DFT results

crystal, space group, case, method, result
As2Te2S, R-3m, -, HSE06+D3, net magnetization 0.00 Bohr magnetons per atom
Li5SbO5, C2/m, -, DFT-HSE06, calculated minimum vertical gap between the valence and conduction bands 5.27 eV
Sr2Y6SbSe7, Fm-3m, "wavelength: 555, thickness: 200", DFT-PBEsol, "minimum principal-axis plasma energy ħω_p,min 3.30 eV; ratio of the second-largest to the largest principal plasma energy 1; spectral reflectance at 555 nm 17 %; localized surface plasmon resonance quality factor −ε1/ε2 at 555 nm 0.00; lightness L* 48; CIELAB red–green component -1"
Cd7ZnTe8, F-43m, -, r2SCAN+rVV10, ρ 5.76 g cm⁻³; signed distance to the hull of all other phases (positive above) 7 meV atom⁻¹; cohesive energy (E_coh) 2.45 eV/atom
KNaNi2O4, P1, -, r2SCAN+U, volume 13.6 Å3/atom
Li2LaAlSe4 (101), I-42m, -, DFT-r2SCAN, surface energy per unit area 0.50 J m⁻²
Cd4BeSe5, I-4, -, Boltzmann equation in r2SCAN+rVV10, "fractional contribution of intermode tunnelling to κph at T = 300 K from the phonon Boltzmann equation in r2SCAN 2.60 %; max/min LTC anisotropy at 300 K (DFT-r2SCAN + BTE) 1.24; κ_lat along the lowest-conductivity axis (T = 300 K, BTE, r²SCAN) 3.33 W/mK; mean fractional phonon linewidth at T = 300 K from r²SCAN Boltzmann transport calculations 1.44 %; r²SCAN+rVV10 κl,avg at T = 300 K 3.9 W/mK"
Na9CoGe6O18, R3c, -, the Bethe-Salpeter equation (on r2SCAN's bands), S1 exciton binding energy (BSE) 3.085 eV; splitting between the lowest singlet and the first non-dark singlet 2563 meV; exciton singlet–triplet splitting 734.4 meV